Computed values

According to SevenNet-0 (machine-learned potential), a neutral missing Hf atom ($\mathrm{V_{Hf}}$) (site 4 of 4) in ordered HfSe$_{1.75}$Te$_{0.25}$ (space group P3m1) (36-atom supercell, elemental reference states) (remark: doubtful: it includes the strain energy of another functional's geometry) has a ΔE$_{f}$ of 6.04 eV. At the HSE06 level, a neutral missing Se atom ($\mathrm{V_{Se}}$) (site 4 of 5) in Sn$_{4}$Pb$_{2}$Se$_{5}$Te (space group P3m1) (36-atom supercell, elemental reference states) (remark: doubtful: it includes the strain energy of another functional's geometry) shows a ΔE$_{f}$ of 2.26 eV. At the vdW-DF2 level, a neutral missing Al atom ($\mathrm{V_{Al}}$) in Al$_{2}$Ru$_{3}$Nb (space group P4/mmm) (24-atom supercell, elemental reference states) (remark: doubtful: it includes the strain energy of another functional's geometry) shows a ΔE$_{f}$ of 2.87 eV. At the MS0 level, neutral antisite Cr on the As sublattice ($\mathrm{Cr_{As}}$) in Co$_{5}$CrAs (space group P4/mmm) (28-atom supercell, elemental reference states) (remark: doubtful: it includes the strain energy of another functional's geometry) shows a ΔE$_{f}$ of 1.57 eV. At the HSE06 level, a neutral Au interstitial ($\mathrm{Au_{i}}$) in AuPd$_{3}$Ca (space group Imma) (30-atom supercell, elemental reference states) (remark: doubtful: it includes the strain energy of another functional's geometry) shows a ΔE$_{f}$ of 0.20 eV. At the PET-MAD-S 1.6 (machine-learned potential) level, neutral antisite Na on the At sublattice ($\mathrm{Na_{At}}$) in LuNaCs$_{2}$At$_{6}$ (space group Fm$\bar{3}$m) (30-atom supercell, elemental reference states) shows a ΔE$_{f}$ of 1.30 eV. According to PBEsol, a neutral missing Cs atom ($\mathrm{V_{Cs}}$) in Cs$_{2}$Te$_{3}$ (space group Immm) (35-site supercell, μ_Cs at the Cs-rich limit) has a ΔE$_{f}$ of 2.52 eV. According to r2SCAN, a neutral Si vacancy (next to 3 C) in Si4C3Ge (space group Pmn21) (32-atom cell, from the pure elements) has a ΔE$_{f}$ of 1.02 eV. According to r2SCAN+rVV10, neutral antisite Te on the Se sublattice ($\mathrm{Te_{Se}}$) in MnCd$_{4}$Se$_{4}$Te (space group I$\bar{4}$) (30-atom supercell, elemental reference states) (remark: doubtful: it includes the strain energy of another functional's geometry) has a ΔE$_{f}$ of 0.46 eV. At the r2SCAN+D3(BJ)+SOC level, neutral antisite Al on the Cu sublattice ($\mathrm{Al_{Cu}}$) in Al$_{2}$Cu$_{2}$AgPt$_{3}$ (space group Pmmm) (32-atom supercell, elemental reference states) (remark: doubtful: it includes the strain energy of another functional's geometry) shows a ΔE$_{f}$ of -1.01 eV. At the PBEsol level, a neutral missing Ga atom ($\mathrm{V_{Ga}}$) (next to 4 Sb) in Ga$_{3}$In$_{2}$As$_{3}$Sb$_{2}$ (space group I$\bar{4}$m2) (30-atom supercell, elemental reference states) shows a ΔE$_{f}$ of 2.12 eV. According to r2SCAN, a neutral Ru-on-Cu antisite in orthorhombic Ru2PtCuAl2 (space group #65) (24-atom cell, from the pure elements) has a ΔE$_{f}$ of 0.55 eV. At the MACE-MPA-0 (machine-learned potential) level, neutral antisite Ru on the Rh sublattice ($\mathrm{Ru_{Rh}}$) (site 2 of 2) in Al$_{6}$CoRh$_{3}$Ru$_{2}$ (space group I4/mmm) (24-atom supercell, elemental reference states) shows a ΔE$_{f}$ of 0.74 eV. According to BLYP, neutral antisite Ca on the Pb sublattice ($\mathrm{Ca_{Pb}}$) in Hf$_{2}$PbCaO$_{6}$ (space group Imm2) (40-atom supercell, elemental reference states) (remark: doubtful: it includes the strain energy of another functional's geometry) has a ΔE$_{f}$ of -4.76 eV. According to PBEsol, a neutral missing Zr atom ($\mathrm{V_{Zr}}$) (6-fold site) in ZnZr$_{4}$N$_{3}$ (space group P6$_{3}$/mmc) (48-atom supercell, elemental reference states) has a ΔE$_{f}$ of 4.46 eV. According to PBEsol, a neutral missing As atom ($\mathrm{V_{As}}$) (site 4 of 5) in Al$_{7}$P$_{2}$As$_{5}$ (space group Cm) (42-atom supercell, elemental reference states) has a ΔE$_{f}$ of 3.87 eV. According to MS-PBEl, a neutral missing In atom ($\mathrm{V_{In}}$) in AlInNSb (space group P3m1) (36-atom supercell, elemental reference states) (remark: doubtful: it includes the strain energy of another functional's geometry) has a ΔE$_{f}$ of 0.91 eV. At the SevenNet-l3i5 (machine-learned potential) level, neutral antisite Sb on the Rh sublattice ($\mathrm{Sb_{Rh}}$) (11-fold site) in Rh$_{6}$SrSbAs$_{3}$ (space group P$\bar{6}$m2) (33-atom supercell, elemental reference states) shows a ΔE$_{f}$ of 1.90 eV. According to HSE06, a neutral Pt vacancy (5-fold site) in La2Pt3InSi4 (space group P-4m2) (30-atom cell, from the pure elements) (remark: doubtful: it includes the strain energy of another functional's geometry) has a ΔE$_{f}$ of 3.06 eV. According to r2SCAN, a neutral missing Ge atom ($\mathrm{V_{Ge}}$) (site 1 of 2) in ordered Si$_{0.5}$Ge$_{0.375}$Sn$_{0.125}$ (space group Pmm2) (32-atom supercell, elemental reference states) has a ΔE$_{f}$ of 2.09 eV. At the PET-OMat-S (machine-learned potential) level, a neutral B interstitial in MoIr6Rh (space group P-6m2) (24-atom cell, from the pure elements) shows a ΔE$_{f}$ of 1.35 eV. According to MACE-MPA-0 (machine-learned potential), a neutral missing In atom ($\mathrm{V_{In}}$) (site 4 of 5) in ordered In$_{0.875}$Ga$_{0.125}$Te (space group C2) (32-atom supercell, elemental reference states) has a ΔE$_{f}$ of 0.29 eV. At the r2SCAN level, a neutral missing S atom ($\mathrm{V_{S}}$) (site 4 of 4) in SnPbS$_{2}$ (space group C2/m) (48-atom supercell, elemental reference states) shows a ΔE$_{f}$ of 1.82 eV. At the r2SCAN+SOC level, a neutral missing Ti atom ($\mathrm{Va_{Ti}}$) (6-fold site) in VTi$_{10}$Sb$_{5}$ (space group C2) (32-atom supercell, elemental reference states) (remark: doubtful: it includes the strain energy of another functional's geometry) shows a ΔE$_{f}$ of 1.32 eV.